DFT results

hexagonal titanium dioxide (P6_222), +3% shear strain between [1-100] and [11-20] | PBEsol | calculated electronic band gap 3.38 eV [observed: unstrained TiO2 (phase not stated): band gap = 3.0 eV (bulk)]
GaSbSeTe2, sheet, on the lattice of InSbSeTe2 | WC | calculated electronic band gap 0.21 eV
rhombohedral GaB2N3 (R32), on the lattice of AlB2N3 | r2SCAN+D3(BJ) | calculated electronic band gap 0.72 eV
BiSbSe2Te, sheet | GLLB-SC | calculated electronic band gap 1.69 eV